First-principles data

PBE predicts that cubic perovskite sodium zinc fluoride has a theoretical band gap of 3.26 eV.

GW (G0W0@HSE06) predicts that CoH6Na3 (Fm-3m, #225) (start: HSE06) has a theoretical band gap of 4.73 eV.

r2SCAN gives AsGeNaO5 (C2/c, #15) a volume of 11.1 Å³/atom.

r2SCAN predicts that BiCs2K (F-43m, #216) has a magnetic moment of 0.00 μB/atom.

PBE force theorem, mean field gives FeSiZr (Pnma, #62) (transition: Curie) a mean-field Curie temperature by the force theorem of 742 K.

r²SCAN+U predicts that CoO6RuSr2 (Cmc21, #36) has a magnetic moment of 0.00 μB/atom.

r²SCANh gives Sr2PdH4 (Pnma) a magnetic moment of 0.00 μB/atom.

r2SCAN gives C4TaTi2W (P63/mmc, #194) a volume of 10.4 Å³/atom.

PBEsol gives IPr3Ru3 (R-3m, #166) a density of 7.63 g/cm³ and a states at Fermi level of 1.12 per eV per atom.

r2SCAN predicts that CuRhSe2 (P3m1, #156) has a magnetic moment of 0.00 μB/atom.

PBE predicts that Ti2VIr3Ga3 (P63/mcm) has a shear modulus of 45.6 GPa and a Young's modulus of 127 GPa.

r2SCAN predicts that Cu4MgTm (F-43m, #216) has a volume of 15.0 Å³/atom.